Calculated properties

## W(CO)<sub>4</sub>/t-WSi<sub>2</sub>(112) (Si-terminated)
rev-vdW-DF2 results
remark: this method missed its lab check
energy of formation from W(s), CH<sub>4</sub>(g), H<sub>2</sub>O(g) and H<sub>2</sub>(g): 6.12 eV

## elementary step cyclo[C(CH<sub>2</sub>CH<sub>3</sub>)(SiI)CHCHCHCH]* → C5H4Et* + SiI* on δ-Ni<sub>2</sub>Si(100) (Ni termination, cell axes b < a < c)
optB88-vdW//rev-vdW-DF2 results
remark: the same calculation in rev-vdW-DF2 missed its lab check; only an estimate, as no saddle converged
activation energy from the adsorbed reactant: 0.66 eV